First-principles data

gas-phase oxidative addition of CH₃CH₂I to Pt(PF₃)₃ to form Pt(C₂H₅)I(PF₃)₃
functional: ωB97X-D3(BJ)
remark: the path may end in a higher isomer of the product
interatomic distance of the former C–I bond in the product: 4.81 Å
Mayer bond order of the broken C-I bond in the product: 0.16
r(Pt–C) for the bond formed in the product: 2.12 Å
Mayer bond order of the new Pt-C bond in the product: 0.84
r(Pt–I) for the bond formed in the product: 2.69 Å
Mayer bond order of the new Pt-I bond in the product: 0.58